Computed values

DFT-PBEsol run on Cd1 O2 Zn1 (11-20) (P3m1, no. 156), 5.1 Å thick finished: surface energy γ = 0.8 J/m^2
DFT-PBEsol run on C6 Nb3 Ta1 V2 (100) (C2/m, no. 12), 4.6 Å thick finished: surface energy γ = 3.4 J/m^2
DFT-PBEsol run on In2AsSb (P3m1), (11-20) surface, 8.9 Å film finished: surface energy γ = 0.4 J/m^2
DFT-r2SCAN run on O4 Si1 Sn1 (100) (P-421m, no. 113), 4.5 Å thick finished: surface energy γ = 0.5 J/m^2
MACE-MPA-0 (machine-learned potential) run on TiMoCu2 (Pmn21), (100) surface, 6.6 Å film finished: surface energy γ = 1.7 J/m^2
DFT (LDA) run on aluminum(III) oxide (Al2O3) (P3121, no. 152), (0001) slab, 5.5 Å thick (remark: doubtful: it includes the strain energy of another functional's geometry) finished: surface energy γ = 1.6 J/m^2; vs experimental value: Al2O3 (phase not stated): mean surface energy 0.905 J/m² (polycrystal)
DFT-r2SCAN run on Cu1 La1 O4 Sr1 (100) (I4mm, no. 107), 7.6 Å thick (remark: doubtful: it includes the strain energy of another functional's geometry) finished: surface energy γ = 1.1 J/m^2
DFT-PBEsol run on Mo1 Ta1 W1 (010) (Amm2, no. 38), 6.8 Å thick finished: surface energy γ = 3.3 J/m^2
WC run on fluorite-type PtSn2 (Fm-3m), (111) surface, 11.2 Å film finished: surface energy γ = 0.7 J/m^2
rSCAN run on Al2 As2 In1 P1 (100) (Imm2, no. 44), 4.1 Å thick (remark: doubtful: it includes the strain energy of another functional's geometry) finished: surface energy γ = 0.6 J/m^2
PET-OMAD-S (machine-learned potential) run on bcc indium metal (111), 6.6 Å thick finished: surface energy γ = 0.5 J/m^2; vs experimental value: In (I4/mmm): mean surface energy 0.63 J/m² (generally measured just below melting point)
revPBE+D3(BJ) run on CaCdF4 (P4/mmm), (101) surface, 6.4 Å film (remark: doubtful: it includes the strain energy of another functional's geometry) finished: surface energy γ = 0.6 J/m^2
DFT-PBEsol run on D0a Cu3Al (100), 6.3 Å thick finished: surface energy γ = 1.5 J/m^2
PET-OMat-S (machine-learned potential) run on Al3 Cu1 Pt1 Ti1 (010) (Amm2, no. 38), 3.7 Å thick finished: surface energy γ = 1.6 J/m^2
DFT-PBE run on palladium (Pd), (110) slab, 7.0 Å thick finished: surface energy γ = 1.6 J/m^2; vs experimental value: Pd (fcc, Fm-3m): mean surface energy 2.1 J/m²
MACE-MPA-0 (machine-learned potential) run on C1 Si3 (11-20) (P3m1, no. 156), 10.1 Å thick finished: surface energy γ = 0.8 J/m^2